Simulation summary

vdW-DF-cx predicts that Ag2CdZn3Ga2S8 in P1 (+3% uniaxial strain along [010]) has a theoretical direct band gap of 1.564 eV.
r2SCAN gives TiTa3B4 in Pmm2 (-1.2% uniaxial strain along [001]) a d_max from Ta to its first coordination shell of 2.554 Å and a mean lateral strain ε_lat of 0.227 %.
OFR2 predicts that SrSbVO5 in #2 has a theoretical direct band gap of 2.787 eV.
HSE06 gives Ag2NiCu2Al5 in #8 a theoretical band gap Eg of 0.00 eV.